DFT results

α-GaN, Sc–N complex (Sc_Ga–N_i), charge +1, spin 1, about Cs symmetry, nucleus: N with 1 N at 1.26 Å, 2 Ga at 1.98 Å and 1 Sc at 2.59 Å, part of the defect, 1.26 Å from the atom with the most spin | HSE06 hybrid DFT | integrated p spin density inside the atomic PAW sphere: 0.481 electrons